Calculated properties

At the r²SCAN+U level, orthorhombic NaCuO<sub>2</sub> (sodium cuprate(III)) (space group Cmcm, No. 63) (temperature: 300) shows a lattice thermal conductivity along c at 300 K by the Boltzmann equation in r2SCAN+U of 6.65 W/(m K).